First-principles data

BaReF6 (R-3m) by DFT-PBEsol => mean electron effective mass 3.72 electron masses
AlSbSe (Cm) by TM => mean electron effective mass 0.57 electron masses
HgLiPS4 (I-4) by DFT-PBEsol => mean electron effective mass 0.43 electron masses
CBrAs (R3m) by r2SCAN+D3(BJ) (remark: doubtful) => mean electron effective mass 1.11 electron masses